rhombohedral Ir2CoGa4 [R-3m], Rh_Ir center, on 1 of 8 sublattice sites by r²SCAN+SOC => density of states within about 0.4 eV of the Fermi level 0.519 states/eV per atom
triclinic Sr5RhAg2 [P-1], Pt_Rh center, on 1 of 4 sublattice sites by PBEsol => density of states within about 0.4 eV of the Fermi level 0.608 states/eV per atom
tetragonal Au12AgZn3 [P4/mmm], neutral Ag_i center, 32-atom host supercell by HSE06 => density of states within about 0.4 eV of the Fermi level 0.217 states/eV per atom
V8CdIr7 [Fmmm], close pair by r2SCAN => density of states within about 0.4 eV of the Fermi level 0.849 states/eV per atom
tetragonal Zr3Co2Ag [P4/mmm] by MS2 (remark: doubtful: the cells may be in different spin or electronic states, so their differences needn't come from the stated change) => density of states within about 0.4 eV of the Fermi level 1.173 states/eV per atom
monoclinic PdCu4 [C2/m], neutral Va_Pd center, 30-atom host supercell by r²SCAN+D3(BJ)-ATM => density of states within about 0.4 eV of the Fermi level 0.302 states/eV per atom
trigonal Ti2TaW2N5 [P3m1], C_N center (next to 3 Ta and 3 Ti), on 1 of 20 sublattice sites by r²SCAN+SOC => density of states within about 0.4 eV of the Fermi level 0.411 states/eV per atom
cubic MgLa4Co [F-43m], Ir_Co center, on 1 of 4 sublattice sites by vdW-DF2 => density of states within about 0.4 eV of the Fermi level 1.171 states/eV per atom
tetragonal YZr2Pd9 [P4/mmm], neutral Va_Pd center (site 2 of 4), 24-atom host supercell by r2SCAN => density of states within about 0.4 eV of the Fermi level 0.138 states/eV per atom
orthorhombic Ba5In2Sn [Fmmm] by PBEsol => density of states within about 0.4 eV of the Fermi level 1.078 states/eV per atom
Ca2MgCu2 [P-3m1], neutral Cu vacancy, 30-atom cell by r²SCAN+rVV10 => density of states within about 0.4 eV of the Fermi level 0.619 states/eV per atom
L12 Ni3Si, Pb_Si center, on 1 of 8 sublattice sites by r2SCAN => density of states within about 0.4 eV of the Fermi level 0.624 states/eV per atom
tetragonal BaPdGeSi2 [I4mm] by r²SCAN-L => density of states within about 0.4 eV of the Fermi level 0.351 states/eV per atom
tetragonal SrMg4Ag2 [P42/mnm] by vdW-DF-C09 => density of states within about 0.4 eV of the Fermi level 0.433 states/eV per atom
cubic Zr6In2N [Fm-3m] by r2SCAN => density of states within about 0.4 eV of the Fermi level 0.947 states/eV per atom
orthorhombic WMo2VTe8 [Pmm2] by r²SCAN+rVV10 => density of states within about 0.4 eV of the Fermi level 0.322 states/eV per atom, spin polarisation near the Fermi level -16.80 %, largest spin moment on one atom 1.237 μB